With HSE, we obtain for a V_O–H pair near the amorphous SiO2/β-Ga2O3(-201) heterointerface (1.0 Å into the β-Ga2O3 from interface 1) (remark: one site in one model; a nearby site is lower; a lower state of another sort isn't counted; the passivant doesn't stay bonded at the defect; includes a wider rearrangement of the stack; its depth differs with its charge; not checked against measurements) a binding energy (positive if bound) relative to interstitial H 5.2 Å into the β-Ga2O3 (Fermi level at the VBM of β-Ga2O3) of 1.09 eV and a binding energy (positive if bound) relative to interstitial H 5.2 Å into the β-Ga2O3 (Fermi level at mid-gap of β-Ga2O3) of 1.09 eV.